DFT results

1. ordered Hf0.5Zr0.5O2 (Pc), Zr vacancy neighboring an interstitial H atom, polar orthorhombic phase, Hf and Zr in alternate (001) planes, charge -1, C1 symmetry, local vibrational mode: the 2nd highest of 3, a bend or wag of H across its bond to O: r2SCAN meta-GGA harmonic vibrational frequency 1024 cm^-1, ω_harm (¹⁶O→¹⁸O, one O at 0.98 Å from defect H) 1020 cm^-1
2. oxygen vacancy in TiN(001)/a-HfO2/TiN(001) stack with oxygen content raised by 5.2 atoms per nm², interface #2, 2.1 Å from the electrode's outermost atomic layer, first shell of 2 Hf and 1 Ti, 8.6×10¹³/cm²: r2SCAN meta-GGA (remark: one site in one model; includes another atom's leaving its site; includes a wider rearrangement of the stack; not checked against measurements) E_f at the electrode's EF (O2 molecule reference) 4.70 eV, electrode scavenging energy for this O, substituting an interior N that is pushed to or towards the interface, negative if favorable 5.18 eV, ΔE(O: this site → nearer interface), negative if favorable 3.02 eV